[r²SCAN+rVV10] HgSn4Se8 in R-3m: states at Fermi level with spin-orbit coupling = 0.24 per eV per atom
[r²SCAN + SOC] C₁₀H₁₀K₂O₈S₂ in P2₁/c, no. 14: r2SCAN gap with the coupling = 2.97 eV
[r²SCAN+rVV10] VTe2 in P-6m2: states at the Fermi level = 0.19 per eV per atom
[r²SCAN+rVV10 shifted to the HSE06 gap] Cs2PuAs2O6 in C2/m: refractive index at long wavelengths = 1.92, electronic permittivity = 3.70, refractive index at 589 nm = 2.01, birefringence at long wavelengths = 0.179, birefringence at 589 nm = 0.234, onset of direct absorption at 1 per μm = 2.72 eV
[r2SCAN] SnTi₆Sb in Amm2, no. 38: states at Fermi level with spin-orbit coupling = 0.55 per eV per atom
[r2SCAN] Rh₅Mg₂B₄ in Fmmm, no. 69: nearest neighbours (Rh–B) = 2.07 Å, nearest neighbours (Mg–B) = 2.95 Å
[r²SCAN+U] Cr₃P₂O₈ in P1̄, no. 2: electrons per atom (filled shells, Cr 3d) = 4.4, band centre from the valence band top (filled shells, Cr 3d) = -1.35 eV, electrons per atom (filled shells, P 3p) = 1.1, band centre from the valence band top (filled shells, P 3p) = -7.32 eV, electrons per atom (filled shells, O 2p) = 5.1, band centre from the valence band top (filled shells, O 2p) = -5.12 eV
[r2SCAN] Ir₂RhCoLa₈ in P2/m, no. 10: electrons per atom (filled shells, Rh 4d) = 8.3, band centre from the Fermi level (filled shells, Rh 4d) = -2.81 eV, electrons per atom (filled shells, Ir 5d) = 8.0, band centre from the Fermi level (filled shells, Ir 5d) = -2.99 eV